First-principles data

- FeCo2Ir2ZnGa2 in P-4m2: r2SCAN electronic density of states near the Fermi level (within about 0.4 eV) 0.462 states/eV per atom, spin polarisation in the vicinity of the Fermi level -28.85 %, highest spin magnetic moment among all atomic sites 3.131 Bohr magnetons, energy relative to the ordered P4mm structure -0.416 meV per atom
- MoNbSeTe3 in P3m1: PBEsol+SOC electronic density of states near the Fermi level (within about 0.4 eV) 0.537 states/eV per atom, highest spin magnetic moment among all atomic sites 0.155 Bohr magnetons, maximum on-site orbital magnetic moment (absolute value) 0.006 Bohr magnetons
- Cd7 S1 Se4 Te2 in R$\bar{3}$m, no. 166: r2SCAN electronic density of states near the Fermi level (within about 0.4 eV) 0.169 states/eV per atom
- Al2 C2 Nb1 Zr3 in P$\bar{6}$m2, no. 187: r2SCAN electronic density of states near the Fermi level (within about 0.4 eV) 0.369 states/eV per atom, energy relative to the ordered P3m1 structure 2.491 meV per atom
- Al7 Ca1 Mg1 Sr1 in P$\bar{4}$m2, no. 115: MVS electronic density of states near the Fermi level (within about 0.4 eV) 0.204 states/eV per atom
- F6 Mg1 Rh1 in R$\bar{3}$, no. 148: PBEsol electronic density of states near the Fermi level (within about 0.4 eV) 0.621 states/eV per atom, spin polarisation in the vicinity of the Fermi level -58.72 %, highest spin magnetic moment among all atomic sites 0.518 Bohr magnetons
- Fe1 Mn3 Zn12 in Im$\bar{3}$m, no. 229: N12 electronic density of states near the Fermi level (within about 0.4 eV) 0.506 states/eV per atom, spin polarisation in the vicinity of the Fermi level -4.93 %, highest spin magnetic moment among all atomic sites 2.192 Bohr magnetons
- Rh1 Ta1 in Pmma, no. 51: PBEsol electronic density of states near the Fermi level (within about 0.4 eV) 0.807 states/eV per atom, shear modulus (VRH average) 84.09 GPa, Young's modulus (Voigt–Reuss–Hill average) 227.8 GPa, Poisson's ratio from the Hill-averaged bulk and shear moduli 0.354, v$_L$ (polycrystal) 4.932 km s⁻¹, polycrystalline transverse sound velocity 2.343 km s⁻¹